formula & system & functional & N↑ − N↓ summed over all Ga atoms [electrons] & N↑ − N↓ summed over all Mn atoms [electrons] & N↑ − N↓ summed over all N atoms [electrons] & N↑ − N↓ summed over all Sn atoms [electrons] \\
\hline
α-gallium nitride & nearest-neighbor Sn$_{Ga}$–Mn$_{Ga}$ pair, charge +1, spin 2, about C1 symmetry & r2SCAN on HSE06 geometries & 0.11 & 3.72 & 0.16 & 0.01 \\